Simulation summary

1. amorphous In-Ga-Zn-O (In:Ga:Zn = 2:1:1), O atom (bonded to 1 Ga and 2 Zn; to 1 In, 1 Ga and 2 Zn without the defect; 3.62 Å from the defect) at an O vacancy holding one H (charge +1; as H on metal; the missing O was bonded to 2 In and 1 Ga; nearest metals In at 2.1 Å, In at 2.4 Å, Zn at 2.6 Å, Ga at 2.7 Å and Zn at 3.1 Å): HSE06 on r2SCAN geometries (remark: such values missed their lab check; a learned potential made the glass) ¹⁷O quadrupole coupling constant (C_Q) -4.02 MHz
2. amorphous In-Zn mixed oxide with a molar In-to-Zn ratio of 1:3, O atom (neighbours Zn at 1.97 Å (which has 4 O), Zn at 2.00 Å (4 O), Zn at 2.05 Å (4 O), Zn at 2.16 Å (4 O); 1.97 Å from the defect) at an O vacancy (charge +2; the missing O was bonded to 2 In and 2 Zn; nearest metals Zn at 1.8 Å, Zn at 2.4 Å, In at 2.6 Å, Zn at 2.6 Å and In at 2.7 Å): HSE06 on r2SCAN geometries (remark: such values missed their lab check; a learned potential made the glass) ¹⁷O quadrupole coupling constant (C_Q) -4.06 MHz, η_Q 0.46
3. InGaZnO₄ (amorphous), O atom (bonded to 2 In and 1 Ga; 2.97 Å from the defect) at an O vacancy (charge +2; the missing O was bonded to 1 In and 3 Zn; nearest metals Zn at 2.0 Å, Zn at 2.1 Å, In at 2.3 Å, Zn at 2.6 Å and In at 3.2 Å): r2SCAN (remark: such values missed their lab check; a learned potential made the glass; the sign means little, as η is near 1) ¹⁷O quadrupole coupling constant (C_Q) -3.73 MHz, η_Q 0.99
4. amorphous In-Ga-Zn oxide (In:Ga:Zn = 1:3:6), O atom (bonded to 1 In, 1 Ga and 2 Zn at 1.83 to 2.47 Å), defect-free, quenched sample 1: r2SCAN (remark: such values missed their lab check; a learned potential made the glass) ¹⁷O quadrupole coupling constant (C_Q) 2.92 MHz, η_Q 0.59